Computed values

We ran RPBE on r2SCAN geometries on Li-for-Ru substitution in amorphous Ru70Ta30 (site average) (remark: not checked against measurements; a learned potential made the glass; only 2 sites gave a value; sites were chosen for an easy hop of the host's atom) and found that its attractive interaction energy with a neighbouring Ru vacancy (negative if repulsive) is 0.05 eV and its Em into a neighbouring V_Ru is 0.09 eV. When Si-for-Ru substitution in amorphous Ru50Zr50 (site average) is calculated with RPBE on r2SCAN geometries (remark: not checked against measurements; a learned potential made the glass; sites were chosen for an easy hop of the host's atom), the attractive interaction energy with a neighbouring Ru vacancy (negative if repulsive) is -0.01 eV and the Em into a neighbouring V_Ru is 1.35 eV.